Calculated properties

We ran ωB97X-D3(BJ) on the gas-phase oxidative addition of HF to the acetylacetonate complex Rh(C₂H₄)₂(acac), yielding the fluorine-bearing product RhH(C₂H₄)₂(acac)F (acac: acetylacetonate) and found that its Hirshfeld charge on the Rh in the product is 0.46 e.